Simulation summary

Q: What does r2SCAN with spin–orbit coupling give for conduction electrons in tetragonal Bi2RuNiZr2 (space group I-42d) (remark: The undoped crystal's own electrons and holes change the coefficient by 10 μV/K or more up to 10¹⁸ per cm³ at 600 K and up to 10¹⁹ at 900 K, and the second set's often at heavier doping and lower temperature too. Those values hang on the gap, and on giving electrons and holes the same relaxation time. HSE06 gives these bands a gap of 0.67 eV)?
A: The Seebeck coefficient at 600 K (doping 1e+18 per cm³) is -414 μV/K, the Seebeck coefficient at 600 K (doping 1e+19 per cm³) is -407 μV/K, the Seebeck coefficient at 600 K (doping 1e+20 per cm³) is -220 μV/K and the Seebeck coefficient at 600 K (doping 1e+21 per cm³) is -74 μV/K.

Q: What does r2SCAN with spin–orbit coupling give for p-type conduction in triclinic TiLi2Cs2O4 (space group P-1) (remark: The holes are so heavy that they may hop rather than move in bands, which the calculation assumes)?
A: The Seebeck coefficient at 300 K (doping 1e+18 per cm³) is 724 μV/K, the Seebeck coefficient at 300 K (doping 1e+19 per cm³) is 526 μV/K, the Seebeck coefficient at 300 K (doping 1e+20 per cm³) is 327 μV/K and the Seebeck coefficient at 300 K (doping 1e+21 per cm³) is 127 μV/K.